{"formula": "AlTaW₆", "sg": "P4/mmm, No. 123", "case": "Zn_Al, substitution level 1/4", "xc": "r2SCAN meta-GGA", "lattice constant a [Å]": 4.486, "lattice constant c [Å]": 6.355, "mean dopant-site bond length (CN = 8) [Å]": 2.735, "ΔV_atom/V_atom [%]": -0.067}
{"formula": "As₂AuPdSr", "sg": "P4/nmm, No. 129", "case": "(100) face, 8.9 Å thin film", "xc": "DFT (PBEsol)", "work function Φ [eV]": 4.08}
{"formula": "CsCaInBr6", "sg": "P312", "xc": "HSE06 hybrid DFT", "calculated band gap [eV]": 4.10}
{"formula": "INbO₂", "sg": "Pnma, No. 62", "case": "two-dimensional crystal, 2L", "xc": "TASK", "calculated E_g^dir [eV]": 1.601}
{"formula": "inverse perovskite Ba₃GeO", "sg": "Pnma, No. 62", "case": "(001) face, 11.2 Å thin film", "xc": "MACE-MPA-0 (machine-learned potential)", "γ_surf [J/m²]": 0.32}
{"formula": "Se", "sg": "Cmcm, No. 63", "case": "(001) face, 11.3 Å thin film", "xc": "HSE06 hybrid DFT", "remark": "doubtful: it includes the strain energy of another functional's geometry", "γ_surf [J/m²]": -0.44, "experimental value": "Se (P3121): mean surface energy = 0.291 J/m² (sessile drop)"}
{"formula": "Sr2CuGaO3S", "sg": "P4/nmm", "case": "(100) surface, 7.7 Å film", "xc": "DFT (PBEsol)", "ionization potential [eV]": 3.49}
{"formula": "C₈Nb₁₀ScTa₅", "sg": "P3m1, No. 156", "case": "intermediate defect pair", "xc": "r2SCAN meta-GGA", "N(E) within ~0.4 eV of E_F [states/eV per atom]": 0.442}
{"formula": "V2CoPd", "sg": "P4/mmm", "xc": "r²SCAN+rVV10", "atomic volume [A^3/atom]": 12.5}
{"formula": "C₅Si₄W", "sg": "R3m, No. 160", "case": "neutral Oᵢ, relative to the pure elements, supercell of 40 atoms", "xc": "r2SCAN meta-GGA", "ΔE_f [eV]": -0.75}
{"formula": "LaPt4Si", "sg": "Cmmm", "xc": "DFT (PBEsol)", "remark": "doubtful", "n(193 nm)": 1.860}
{"formula": "C₂SiTa", "sg": "R3m, No. 160", "xc": "r²SCAN+SOC", "N(E) within ~0.4 eV of E_F [states/eV per atom]": 0.279}
{"formula": "CoFe₂Ni₃", "sg": "Cmmm, No. 65", "case": "neutral Co_Ni (next to 2 Co, 6 Fe and 4 Ni), cell size N_atoms = 36", "xc": "r²SCAN+rVV10", "N(E) within ~0.4 eV of E_F [states/eV per atom]": 0.554, "spin polarization around the Fermi energy [%]": -53.98, "total magnetization of the cell [μB]": 59.08, "maximum site-projected spin moment [μB]": 3.044}
{"formula": "Ti6Ge2Pt", "sg": "P-62m", "xc": "DFT (PBEsol)", "E_form [eV atom⁻¹]": -0.66}
{"formula": "Al₂CoPt₆", "sg": "Fmmm, No. 69", "xc": "PET-OMat-S (machine-learned potential)", "θ_D^el [K]": 275.9}
{"formula": "half-Heusler GePdZr", "case": "(110) face, 8.6 Å thin film", "xc": "LAK", "ionization potential [eV]": 3.90}
{"formula": "Pt₂Ta", "sg": "I4/mmm, No. 139", "case": "Co_Pt, substitution level 1/18", "xc": "r2SCAN meta-GGA", "lattice constant a [Å]": 3.372, "lattice constant c [Å]": 8.449, "mean dopant-site bond length (CN = 10) [Å]": 2.689, "ΔV_atom/V_atom [%]": -0.852}
{"formula": "FeIO₆Rb", "sg": "P312, No. 149", "case": "neutral Arᵢ, cell size N_atoms = 27", "xc": "LAK", "total magnetization of the cell [μB]": 6, "maximum site-projected spin moment [μB]": 1.853}
{"formula": "Cu₂LaO₂Te₂Y", "sg": "P4mm, No. 99", "case": "neutral v_O, cell size N_atoms = 32", "xc": "r2SCAN meta-GGA", "average nearest-neighbor outward relaxation at the defect site [Å]": 0.060, "largest atomic shift in the host crystal [Å]": 0.086}
{"formula": "AsI₆MnTl", "sg": "P312, No. 149", "case": "(112̄0) face, 7.3 Å thin film", "xc": "PBEsol+SOC", "γ_surf [J/m²]": 0.06}
{"formula": "AgPRb₂S₄", "sg": "P1̄, No. 2", "case": "(001) face, 10.1 Å thin film", "xc": "r2SCAN meta-GGA", "ionization potential [eV]": 4.20}
{"formula": "Al₄NiRh₅", "sg": "P4/mmm, No. 123", "case": "(110) face, 8.4 Å thin film", "xc": "r²SCAN+rVV10", "N(E) within ~0.2 eV of E_F [states/eV per atom]": 0.503, "spin polarization around the Fermi energy [%]": -14.00, "maximum site-projected spin moment [μB]": 1.131}
{"formula": "CdO", "case": "(10-10) film, about 13 Å thick, with S for the outermost O", "xc": "HSE06 hybrid DFT", "ionization potential [eV]": 6.02}
{"formula": "AtK₂LaO₆", "sg": "Fm3̄m, No. 225", "case": "(110) face, 9.2 Å thin film", "xc": "LAK", "remark": "doubtful: it includes the strain energy of another functional's geometry", "γ_surf [J/m²]": 1.09}
{"formula": "AlCoNiTa", "sg": "F4̄3m, No. 216", "case": "(110) face, 4.2 Å thin film", "xc": "r2SCAN meta-GGA", "N(E) within ~0.2 eV of E_F [states/eV per atom]": 1.112}
{"formula": "Au₂S₄SnSr", "sg": "I222, No. 23", "xc": "DFT (PBEsol)", "atomic volume [A^3/atom]": 24.5}
{"formula": "GaMn₂W", "sg": "P4/mmm, No. 123", "case": "(110) face, 4.2 Å thin film", "xc": "r2SCAN meta-GGA", "N(E) within ~0.2 eV of E_F [states/eV per atom]": 0.645, "spin polarization around the Fermi energy [%]": -19.20, "maximum site-projected spin moment [μB]": 3.478}
{"formula": "PdNiZnIn", "sg": "F-43m", "case": "(110) surface, 10.9 Å film", "xc": "DFT-LDA", "work function Φ [eV]": 4.69}
{"formula": "Cu₁₁YZn", "sg": "P1̄, No. 2", "case": "neutral v_Cu (next to 10 Cu), relative to the pure elements, supercell of 26 atoms", "xc": "r2SCAN meta-GGA", "ΔE_f [eV]": 1.15}
{"formula": "B₂Pt₃", "sg": "R3̄c, No. 167", "case": "Ga_B, substitution level 1/16", "xc": "AM05", "N(E) within ~0.4 eV of E_F [states/eV per atom]": 0.160}
{"formula": "Ca₂Cu₃MgSn₄", "sg": "C222, No. 21", "case": "Hf_Ca, substitution level 1/6", "xc": "r²SCAN+SOC", "remark": "doubtful: it includes the strain energy of another functional's geometry", "ΔE_sub [eV]": 2.03}
{"formula": "Ge₃Y₂", "sg": "Immm, No. 71", "case": "(001) face, 8.3 Å thin film", "xc": "r2SCAN meta-GGA", "average nearest-neighbor distance [Å]": 2.829, "separation of the film's two opposite outermost atomic planes [Å]": 7.484, "closest atom–atom distance [Å]": 2.735}